Q: What does PET-OMAD-S (machine-learned potential) give for Pt$_3$Cu in P4/mmm?
A: The formation energy per atom is -0.07 eV per atom.

Q: What does r2SCAN+rVV10 give for FeNiGe in P-62m?
A: The formation energy per atom is -0.10 eV per atom.

Q: What does PBEsol give for rhombohedral Ba$_2$BiSbO$_6$?
A: The formation energy per atom is -2.17 eV per atom.

Q: What does HSE06 give for potassium dichloroiodate in C2/c?
A: The formation energy per atom is -1.18 eV per atom.

Task: estimate the MACE-MPA-0 (machine-learned potential) result for Li$_7$Mg$_5$Ni$_4$Ag$_2$ in Cm.
Answer: formation energy per atom -0.04 eV per atom

Task: estimate the OFR2 result for MgVGe in P4/nmm (remark: doubtful: it includes the strain energy of another functional's geometry).
Answer: formation energy per atom -0.28 eV per atom

Task: estimate the optB86b-vdW result for Sc$_3$Au$_2$Al$_4$ in C2/m (remark: doubtful: it includes the strain energy of another functional's geometry).
Answer: formation energy per atom -0.66 eV per atom

Task: estimate the PBEsol result for SrMgPd$_2$Ga in I-4m2.
Answer: formation energy per atom -0.62 eV per atom

Q: What does r2SCAN+SOC give for Mg$_3$Sc$_3$Pd$_2$Au in P-62m (remark: doubtful: it includes the strain energy of another functional's geometry)?
A: The formation energy per atom is -0.63 eV per atom.

Q: What does HSE06 give for Os4Sb4TeS3 in P1?
A: The formation energy per atom is -0.32 eV per atom.

Q: What does HSE06 give for AgSnBi in R-3m (remark: doubtful: it includes the strain energy of another functional's geometry)?
A: The formation energy per atom is 0.05 eV per atom.

Measurements on W2C (phase not stated) find a formation enthalpy of -6.3 kcal/mol (298 K, combustion calorimetry).
Task: estimate the r2SCAN+SOC result for ditungsten carbide in P-31m (remark: doubtful: it includes the strain energy of another functional's geometry).
Answer: formation energy per atom -0.01 eV per atom